DFT results

Ge₂BiSbTe₄Se in Cm / r²SCAN (remark: doubtful: it includes the strain energy of another functional's geometry) / energy of mixing from Ge2BiSbTe5 and Ge2BiSbSe5 in the Cm structure -0.221 meV/atom